DFT results

Q: What does r2SCAN+U shifted to the HSE06 gap give for Cr3Am(BO3)4 in C2, No. 5?
A: The direct absorption edge (α = 1 μm⁻¹) is 3.34 eV, the computed onset energy in excess of the band gap Eg is 0.00 eV, the direct absorption edge (α = 10 μm⁻¹) is 5.97 eV, the direct contribution to the absorption coefficient at 589 nm is 0.00 per μm and the ideal solar cell efficiency for a 0.5 μm thick absorber with direct absorption only is 1.5 %.

Q: What does r2SCAN+rVV10 shifted to the HSE06 gap give for C14H9N3O3 in P21, No. 4?
A: The direct absorption edge (α = 1 μm⁻¹) is 3.13 eV, the computed onset energy in excess of the band gap Eg is 0.09 eV, the direct absorption edge (α = 10 μm⁻¹) is 3.96 eV, the direct contribution to the absorption coefficient at 589 nm is 0.00 per μm and the ideal solar cell efficiency for a 0.5 μm thick absorber with direct absorption only is 2.6 %.

Q: What does r2SCAN+U shifted to the HSE06 gap give for MgFeV(P2O7)2 in P1, No. 1?
A: The direct absorption edge (α = 1 μm⁻¹) is 3.01 eV, the computed onset energy in excess of the band gap Eg is 0.02 eV, the direct absorption edge (α = 10 μm⁻¹) is 4.53 eV, the direct contribution to the absorption coefficient at 589 nm is 0.00 per μm and the ideal solar cell efficiency for a 0.5 μm thick absorber with direct absorption only is 1.7 %.

Q: What does r2SCAN shifted to the HSE06 gap give for La3Si2O8F in C2/c, No. 15?
A: The direct absorption edge (α = 1 μm⁻¹) is 6.81 eV, the computed onset energy in excess of the band gap Eg is 0.21 eV, the direct absorption edge (α = 10 μm⁻¹) is 7.12 eV, the direct contribution to the absorption coefficient at 589 nm is 0.00 per μm and the ideal solar cell efficiency for a 0.5 μm thick absorber with direct absorption only is 0.0 %.

Q: What does r2SCAN+rVV10 shifted to the HSE06 gap give for Ce2SeCl2F2 in R-3m, No. 166?
A: The direct absorption edge (α = 1 μm⁻¹) is 3.65 eV, the computed onset energy in excess of the band gap Eg is 0.00 eV, the direct absorption edge (α = 10 μm⁻¹) is 5.58 eV, the direct contribution to the absorption coefficient at 589 nm is 0.00 per μm and the ideal solar cell efficiency for a 0.5 μm thick absorber with direct absorption only is 0.5 %.

Q: What does r2SCAN+rVV10 shifted to the HSE06 gap give for C3H6K2N10O4 in P-1, No. 2?
A: The direct absorption edge (α = 1 μm⁻¹) is 4.21 eV, the computed onset energy in excess of the band gap Eg is 0.14 eV, the direct absorption edge (α = 10 μm⁻¹) is 4.67 eV, the direct contribution to the absorption coefficient at 589 nm is 0.00 per μm and the ideal solar cell efficiency for a 0.5 μm thick absorber with direct absorption only is 0.0 %.

Task: estimate the r2SCAN shifted to the HSE06 gap result for magnesium metavanadate in C2/c, No. 15.
Answer: direct absorption edge (α = 1 μm⁻¹) 4.58 eV, computed onset energy in excess of the band gap Eg 0.13 eV, direct absorption edge (α = 10 μm⁻¹) 4.72 eV, direct contribution to the absorption coefficient at 589 nm 0.00 per μm and ideal solar cell efficiency for a 0.5 μm thick absorber with direct absorption only 0.0 %

Q: What does r2SCAN+U+rVV10 shifted to the HSE06 gap give for lizardite-type Co3Si2O5(OH)4 in P31m, No. 157?
A: The direct absorption edge (α = 1 μm⁻¹) is 4.43 eV, the computed onset energy in excess of the band gap Eg is 0.38 eV, the direct absorption edge (α = 10 μm⁻¹) is 6.10 eV, the direct contribution to the absorption coefficient at 589 nm is 0.00 per μm and the ideal solar cell efficiency for a 0.5 μm thick absorber with direct absorption only is 0.0 %.

Task: estimate the r2SCAN shifted to the HSE06 gap result for CsEu(BH4)3 in P21212, No. 18.
Answer: direct absorption edge (α = 1 μm⁻¹) 3.47 eV, computed onset energy in excess of the band gap Eg 0.07 eV, direct absorption edge (α = 10 μm⁻¹) 4.46 eV, direct contribution to the absorption coefficient at 589 nm 0.00 per μm and ideal solar cell efficiency for a 0.5 μm thick absorber with direct absorption only 1.3 %

Task: estimate the r2SCAN+U shifted to the HSE06 gap result for Ba3ZnU2O9 in P-3m1, No. 164.
Answer: direct absorption edge (α = 1 μm⁻¹) 4.81 eV, computed onset energy in excess of the band gap Eg 1.00 eV, direct absorption edge (α = 10 μm⁻¹) 5.34 eV, direct contribution to the absorption coefficient at 589 nm 0.00 per μm and ideal solar cell efficiency for a 0.5 μm thick absorber with direct absorption only 0.1 %

Task: estimate the r2SCAN+rVV10 shifted to the HSE06 gap result for C4H4N2O3 in P21/c.
Answer: direct absorption edge (α = 1 μm⁻¹) 5.49 eV, computed onset energy in excess of the band gap Eg 0.06 eV, direct absorption edge (α = 10 μm⁻¹) 6.35 eV, direct contribution to the absorption coefficient at 589 nm 0.00 per μm and ideal solar cell efficiency for a 0.5 μm thick absorber with direct absorption only 0.0 %

Q: What does r2SCAN+U shifted to the HSE06 gap give for ferrous carbonate in C2/c, No. 15?
A: The direct absorption edge (α = 1 μm⁻¹) is 4.12 eV, the computed onset energy in excess of the band gap Eg is 0.24 eV, the direct absorption edge (α = 10 μm⁻¹) is 5.60 eV, the direct contribution to the absorption coefficient at 589 nm is 0.00 per μm and the ideal solar cell efficiency for a 0.5 μm thick absorber with direct absorption only is 0.0 %.